Computed values

Q: What does rev-vdW-DF2 give for one Rh atom filling a single Al vacancy 2.2 Å beneath the Al/Ir-terminated (110) facet of IrAl (remark: this method missed its lab check on pure metals)?
A: The substitution energy (Rh taken from solid Rh, Al returned to solid Al) is 3.01 eV and the segregation energy (from the like site 4.4 Å deep, negative if this site is favored) is -0.36 eV.

Q: What does rev-vdW-DF2 give for Ti substituting for one Si atom at a depth of 0.5 Å in Si-terminated tetragonal MoSi₂(112) (Ti does not stay on-site when relaxed) (remark: this method missed its lab check on pure metals)?
A: The substitution energy (Ti taken from solid Ti, Si returned to solid Si) is 0.15 eV and the segregation energy (from the like site 4.4 Å deep, negative if this site is favored) is -0.42 eV.